We ran r2SCAN meta-GGA on Sc6ZrSnO2 (space group Cm) and found that its mean Sn-site bond distance (CN = 12) is 3.237 Å. We ran r2SCAN meta-GGA on intermetallic Mg4In4Sn (space group Cm) and found that its mean Sn-site bond distance (CN = 12) is 3.247 Å.